Computed values

Cd4S2SeTe (#6), under 1 GPa pressure / DFT (PBEsol) / longest Te–X distance (X = first-shell neighbor): 2.783 angstrom / volumetric strain: -1.805 %
TiMo2VTe8 (#6), (001) plane strained biaxially by -3.6% / PBE+D3(BJ) / longest Te–X distance (X = first-shell neighbor): 2.810 angstrom / relative change in the (001) interplanar spacing: 4.287 %
ReSnS2Te2 (#44), (100) plane strained biaxially by +0.5% / r2SCAN meta-GGA / longest Te–X distance (X = first-shell neighbor): 3.092 angstrom / relative change in the (100) interplanar spacing: -0.168 %
TiPtTe4 (P2/m), at 2 GPa / PBE+D3(BJ) / longest Te–X distance (X = first-shell neighbor): 2.755 angstrom / volumetric strain: -3.546 %
K2TeOF4 (#63), under 1.5 GPa pressure / r2SCAN meta-GGA / longest Te–X distance (X = first-shell neighbor): 1.792 angstrom / volumetric strain: -5.220 %
In5Ga3Te3Se5 (Cm), -2% uniaxial strain along [010] / PBE+D3(BJ) / longest Te–X distance (X = first-shell neighbor): 2.816 angstrom / mean strain normal to the load axis: 0.496 %
SnGeSb2Te5 (#8), +2% [001] uniaxial strain / r2SCAN meta-GGA / longest Te–X distance (X = first-shell neighbor): 3.495 angstrom / mean strain normal to the load axis: -0.159 %
ordered Mg0.75Zn0.25Te (#65), +1.5% [001] uniaxial strain / r2SCAN meta-GGA / longest Te–X distance (X = first-shell neighbor): 3.143 angstrom / mean strain normal to the load axis: -0.281 %
Cd2Zn4S3Te3 (Cm), +1% biaxial strain in the (001) plane / r2SCAN meta-GGA / longest Te–X distance (X = first-shell neighbor): 2.815 angstrom / relative change in the (001) interplanar spacing: -1.048 %
Sb4OSe4Te (#8), (100) plane strained biaxially by -1% / PBE+D3(BJ) / longest Te–X distance (X = first-shell neighbor): 3.455 angstrom / relative change in the (100) interplanar spacing: 0.900 %
Au2PTe3I2 (#6), (001) plane strained biaxially by +1% / DFT (PBE) / longest Te–X distance (X = first-shell neighbor): 2.836 angstrom / relative change in the (001) interplanar spacing: -1.106 %
ZrSnTe4 (#10), +3% [001] uniaxial strain / PBE+D3(BJ) / longest Te–X distance (X = first-shell neighbor): 3.075 angstrom / mean strain normal to the load axis: -0.991 %